Simulation summary

r²SCAN predicts that LiGaS2 (space group Pna21) has a change of the gap with temperature near 300 K at a fixed lattice, with r2SCAN's phonons of -0.929 meV/K.